Calculated properties

amorphous In-Ga-Zn-O (In:Ga:Zn = 1:2:1), O atom (neighbours Ga at 1.94 Å (which has 4 O), Ga at 2.12 Å (5 O), In at 2.15 Å (6 O), In at 2.30 Å (4 O); 2.18 Å from the defect) at an O vacancy with one H 3.5 Å away (charge -1; as H on metal; the missing O was bonded to 1 In and 2 Ga; the metals nearest to the vacant site are In at 1.5 Å, Ga at 1.7 Å, In at 2.6 Å, Ga at 2.9 Å and Ga at 3.2 Å); HSE06 on r2SCAN geometries (remark: such values missed their lab check; a learned potential made the glass; metals trap two of the electrons, and in HSE06 such forms are almost never as stable as charge +1); C_Q (e²qQ/h) of ¹⁷O 1.23 MHz; asymmetry η$_{Q}$ of the quadrupole coupling tensor 0.61
zinc-blende InP, As$_\text{In}$ defect, spin-polarized, total moment 1 μB at charge state +1 and 0 μB at charge state 0; DD-r2SCAN (remark: such values missed their lab check); lattice relaxation energy in charge state +1, starting from the relaxed structure of charge state 0 0.18 eV; electron–phonon coupling strength (Huang–Rhys factor) in charge state +1, from the geometry of charge state 0 7.8; effective phonon energy ħΩ in charge state +1, along the +1/0 configuration coordinate 22 meV; lattice relaxation energy in charge state 0, starting from the relaxed structure of charge state +1 0.19 eV; electron–phonon coupling strength (Huang–Rhys factor) in charge state 0, from the geometry of charge state +1 8.0; effective phonon energy ħΩ in charge state 0, along the +1/0 configuration coordinate 22 meV
amorphous indium-gallium oxide (1:5 In:Ga), O atom (bonded to 3 Ga; 2.31 Å from the defect) at an O vacancy (charge +2; the missing O was bonded to 4 Ga; nearest metals Ga at 2.1 Å, Ga at 2.3 Å, Ga at 2.4 Å, Ga at 2.7 Å and Ga at 3.1 Å); LAK on r2SCAN geometries (remark: such values missed their lab check; a learned potential made the glass; includes a lasting rearrangement of the glass); C_Q (e²qQ/h) of ¹⁷O 5.81 MHz
amorphous In-Zn oxide (In:Zn = 2:1), O atom (bonded to 2 In and 2 Zn; 2.06 Å from the defect) at interstitial H (charge -1; as a hydroxyl; nearest metals In at 2.4 Å, In at 2.6 Å, Zn at 2.7 Å, Zn at 2.7 Å and In at 2.8 Å); LAK on r2SCAN geometries (remark: such values missed their lab check; a learned potential made the glass; it may ionize in a larger cell; metals trap two of the electrons, and in HSE06 such forms are almost never as stable as charge +1); C_Q (e²qQ/h) of ¹⁷O 2.41 MHz
SiO2 on Si(001) under 1.5% biaxial tension, Si atom (bonded to 2 O at 1.62 to 1.66 Å and 2 Si at 2.37 to 2.42 Å; 3.8 Å from the defect's centre; 2.1 Å into the Si from the interface) at a Si vacancy (charge -1; spin moment 1 μB; 2.1 Å into the Si from the interface) in a stack; r2SCAN ΔSCF on HSE06 geometries (remark: atoms' shifts narrowly missed their lab check; one small model of the interface; the mean of any spin-split line; atoms move off their sites; the frozen core made Si's shifts 12% too large in test molecules); XPS binding-energy shift of Si 2p from the same atom's defect-free value 0.52 eV
CaF$_{2}$ in Fm$\bar{3}$m, #225, F$_\text{i}$–La$_\text{Ca}$ complex, charge 0, atom: F with 3 Ca at 2.38 to 2.42 Å and 1 La at 2.46 Å, 2.5 Å from the defect; HSE06 ΔSCF on r2SCAN geometries (remark: such values missed their lab check, which had only other elements); change in fluorine 1s binding energy from its perfect-crystal value 0.30 eV
amorphous In-Ga-Zn-O (In:Ga:Zn = 2:3:1), O atom (neighbours In at 2.07 Å (which has 5 O), In at 2.13 Å (6 O), In at 2.14 Å (6 O), In at 2.30 Å (6 O)), no defects, quench #4, broadening = 1 eV, energy calibrated to expt. ZnO peak; r2SCAN with a full core hole (remark: such values missed their lab check; a learned potential made the glass); O K-edge onset energy (σ = 0.25 Mb) 531.89 eV; E$_{centroid}$ (O K-edge XAS, 528–548 eV) 538.46 eV; position of the 1st of 4 absorption peaks at the O K edge 533.4 eV; O K-edge absorption peak energy (2nd of 4 peaks) 538.5 eV; energy position of peak 3 of 4 in the O K-edge absorption spectrum 540.2 eV; location of the 4th of 4 maxima in the O K-edge absorption cross-section 543.2 eV
2H-MoSe2 in P63/mmc, K on Mo's site; r2SCAN+rVV10; shortest K–Se separation, defect charge +1 2.75 angstrom; K displacement from the ideal lattice site, charge state +1 0.65 angstrom; shortest K–Se separation, defect charge 0 2.74 angstrom; K displacement from the ideal lattice site, charge state 0 0.49 angstrom; shortest K–Se separation, defect charge -2 2.78 angstrom; K displacement from the ideal lattice site, charge state -2 0.04 angstrom
Cu in Fm$\bar{3}$m, #225, (111) cleavage with S replacing Cu atoms at the fracture plane, S coverage of the plane 18.09 atoms nm⁻² or 1 per primitive 1×1 cell, no net cell charge, cleavage through a 2.06 Å interlayer gap; DFT (r2SCAN) (remark: this method missed its lab check); change in relaxed cleavage energy per sulfur atom (energy of segregation from the crystal to the cleaved surface, negative means embrittlement) -0.76 eV; relative shift of the relaxed separation work from the pure-crystal value -70.5 %
surface decomposition of Rh(C$_{2}$H$_{4}$)* to Rh* + C$_{2}$H$_{4}$* over Rh(100); optB88-vdW//rev-vdW-DF2 (remark: the same calculation in rev-vdW-DF2 missed its lab check; an earlier saddle may be higher); forward activation barrier from the adsorbed reactant 0.38 eV
ferroelectric Pca2_1 HfO$_{2}$(111) film sandwiched between Ru(0001) electrodes under short-circuit conditions, 6 cation planes thick, hcp Ru strained to fit the film, abrupt single-domain model, polarization counted from cubic fluorite, with 1/2 H added for each outermost cation at its top interface, polarized toward the top interface, planes counted from the interface that the polarization points away from; r2SCAN+rVV10 (remark: not checked against measurements); out-of-plane polar displacement of cations relative to anions in cation layer 1 0.15 angstrom; out-of-plane polar displacement of cations relative to anions in cation layer 2 0.18 angstrom; out-of-plane polar displacement of cations relative to anions in cation layer 3 0.17 angstrom; out-of-plane polar displacement of cations relative to anions in cation layer 4 0.18 angstrom; out-of-plane polar displacement of cations relative to anions in cation layer 5 0.17 angstrom; out-of-plane polar displacement of cations relative to anions in cation layer 6 0.21 angstrom
reactant-side complex (gas-phase protolysis, Ta(CH$_{3}$O)I$_{4}$ + CH$_{3}$OH → Ta(CH$_{3}$O)$_{2}$I$_{3}$ + HI), 2S+1 = 1; ωB97X-D3(BJ); Ta–I separation for the bond that undergoes scission in the reaction 2.73 angstrom; Ta-I MBO (bond broken on reaction) 1.01; H–O separation for the bond that undergoes scission in the reaction 0.97 angstrom; H-O MBO (bond broken on reaction) 0.91; separation of the tantalum and oxygen atoms between which the reaction forms a bond 2.26 angstrom; MBO of the Ta–O bond that forms in the reaction 0.39
Zn_Hf near the a-HfO$_{2}$/a-InGa$_{3}$Zn$_{2}$O$_{8}$ interface, 6-coordinated site (all O) in amorphous HfO$_{2}$, 2.5 Å away from interface 2; hybrid DFT (HSE06) (remark: one site in one model; a metastable level; not converged with the cell's size; this method missed its lab check); -1/-2 trap level above the valence band edge of amorphous InGa$_{3}$Zn$_{2}$O$_{8}$ 1.15 eV; E$_{c}$ − E(-1/-2), amorphous InGa$_{3}$Zn$_{2}$O$_{8}$ 1.71 eV; -1/-2 trap level above the valence band edge of amorphous HfO$_{2}$ 1.06 eV; E$_{c}$ − E(-1/-2), amorphous HfO$_{2}$ 4.49 eV
yttrium-doped HfO$_{2}$, antipolar orthorhombic phase (Pbca), 6.25% of cation sites doped, 1.56% of oxygen sites vacant as compensation, epitaxial constraint: polar phase (001), biaxial strain -1%, orientation of lowest energy for this phase, 1 SQS, Hf$_{30}$Y$_{2}$O$_{63}$; DFT-LDA (remark: not checked against measurements); energy relative to the polar orthorhombic Pca2_1 film -13.4 meV per formula unit
Ni(CH3N(CH3)CH2C(CH3)O)(dmap) adsorbed on Al/Ni-terminated NiAl(110) precovered with 4.9 Al(CH3) per nm², 1.64 nm² cell, dmap: 1-dimethylamino-2-propoxide; RPBE//rev-vdW-DF2 (remark: the same calculation in rev-vdW-DF2 missed its lab check on clean surfaces; close to its periodic image, so may depend on the cell's size); reaction energy of formation from solid nickel and the gases CH$_{4}$, H$_{2}$O, NH$_{3}$ and H$_{2}$ 16.50 eV; ΔΔE_ads vs. clean surface (positive = weaker binding) 3.89 eV
diamond (C), substitutional Mn atom, spin state with total moment 2 μB for defect charge +1 and 1 μB for defect charge 0; hybrid DFT (HSE06); E(1+/0) - E$_{VBM}$ 1.40 eV; E$_{CBM}$ - E(1+/0) 3.90 eV
diamond cubic Si in Fd-3m, Sn on Si's site next to Te on Si's site, net spin 1 μB at charge +1 and 0 μB at charge 0; HSE06 + one-dimensional multiphonon theory (remark: depends on the cell's size; other routes probably dominate; such values missed their lab check badly, and real capture can be far faster); direct multiphonon electron capture cross-section at room temperature, charge state +1 3.9e-15 cm²; direct multiphonon electron capture cross-section at 150 K, charge state +1 3.7e-15 cm²; direct multiphonon electron capture cross-section at 450 K, charge state +1 4.6e-15 cm²; direct multiphonon electron capture coefficient at room temperature for the defect in charge state +1 8e-08 cm³/s; apparent activation energy for thermally activated electron capture, from σ$_{n}$(T) near 300 K, capture at charge +1 0.01 eV
Ni(CH2CHCH2)Cp adsorbed on Ni-terminated δ-Ni2Si(100) (axes b < a < c) precovered with 7.6 H per nm², simulation cell of 1.05 nm² in the surface plane; r2SCAN+rVV10//rev-vdW-DF2 (remark: the same calculation in rev-vdW-DF2 missed its lab check on clean surfaces); formation energy referenced to the Ni(allyl)Cp molecule in the gas phase -2.26 eV
hydroxylated hexagonal La2O3(0001), with 10.0 OH per nm², reaction O-H* + InMe3 → O-InMe2* + CH4 (first ligand exchange), 1.20 nm² cell; rev-vdW-DF2//r2SCAN+rVV10 (remark: r2SCAN+rVV10 missed its lab check on barriers); activation energy with respect to the adsorbed reactant 0.75 eV; apparent activation energy (TS relative to the separated reactants) -0.55 eV
polar orthorhombic (Pca21) HfO$_{2}$ with Al on 6.25% of the cation sites and Ta on 6.25% of the cation sites, (001) film, 0% biaxial strain, Hf$_{28}$Al$_{2}$Ta$_{2}$O$_{64}$ SQS cell, homogeneous polarization switching with polar and spacer layers interchanged; HSE06 on r2SCAN+rVV10 geometries (remark: not checked against measurements); polarization switching barrier 35.4 meV per formula unit
single Al atom adsorbed on the Ti(0001) surface at a biaxial tensile strain of 1.5%; transition-state theory on PBEsol (remark: not checked against measurements; only a scale, as the barrier is under 3 kT); single-path hopping rate in the most favourable direction at 25 °C 3e+11 s⁻¹; single-path hopping rate in the most favourable direction at 100 °C 5.2e+11 s⁻¹; single-path hopping rate in the most favourable direction at 250 °C 9.6e+11 s⁻¹; single-path hopping rate in the most favourable direction at 400 °C 1.4e+12 s⁻¹
Ge-I, Cr$_\text{Ge}$ defect, at the measured lattice, charge -1, spin 3/2, about C3v symmetry, nucleus: Ge with 3 Ge at 2.42 to 2.46 Å and 1 Cr at 2.46 Å, 2.46 Å from the atom with the most spin, mean of 3 alike; r2SCAN on HSE06 geometries (remark: may be spin-contaminated; sensitive to the k-mesh); net spin within the atom's Voronoi cell -0.103 electrons
bare monoclinic ZrO2(-111), surface Zr atom (bonded to 5 O, and to Cl of the adsorbate; 1.0 Å below the adsorbate-free surface's top heavy atom; one of 2 alike) beside the adsorbed product of the step SiCl3* → SiCl2* + Cl* (earlier: Si2Cl6 dissociates at its bond to SiCl3; SiCl3 = trichlorosilyl), coverage 0.75 per nm²; r2SCAN ΔSCF on r2SCAN+rVV10 geometries (remark: its lab check passed, but had no case like this; the product may have lower forms; less sure for a transition metal in a compound); Zr 3d5/2 BE shift from the substrate signal 0.27 eV; initial-state term of ΔE$_{B}$(Zr 3d5/2) relative to the substrate line 0.17 eV; ΔBE_final(Zr 3d5/2) vs. substrate peak 0.10 eV
regular C-C bond near the SiO$_{2}$/4H-SiC interface (polar faces, model 4), 1.1 Å into the 4H-SiC from interface 1, the Si face, (0001), of 4H-SiC against SiO2, total charge 0, reaction: C-C + H2S → C-SH + H-C; DFT (r2SCAN) (remark: one path at one site in one model; an end point may not be fully relaxed; more than one step, with one saddle converged; not checked against measurements); E$_{TS}$ − E$_{IS}$ 3.05 eV